First-principles data

When the reaction HfH(cyclo[CCHCHCHCH])CpCl* → HfH(cyclo[CCHCHCHCH])(Cp)* + Cl* on Hf/N-terminated HfN(100) is calculated with rev-vdW-DF2, the transition-state Hf–Cl bond length for the bond being broken is 3.35 Å, the imaginary frequency of the transition state (magnitude, rigid slab) is 47 cm⁻¹, the net adsorbate charge at the transition state from Bader analysis is -1.42 e and the ZPE correction to the forward barrier is -0.02 eV.